| Crystal | System | Functional | Remark | low-temperature edge of the ALD window for temperatures scanned from 50 to 400 °C [°C] |
|---|---|---|---|---|
| Ir thermal ALD process Ir(CH2CHCH2)(CO)3/O2/CH3OH on Ir(111) | doses: 10 Pa for 2 s then 100 Pa for 10 s then 100 Pa for 10 s, with 5 s purges | a mean-field microkinetic model on r²SCAN+rVV10//rev-vdW-DF2 (worse than guessing on published processes) | this model missed its lab check; the model has no sink for the precursor's carbon, so any that stays limits growth; near this end, growth that counts as self-limited may still rise with the dose | 275 |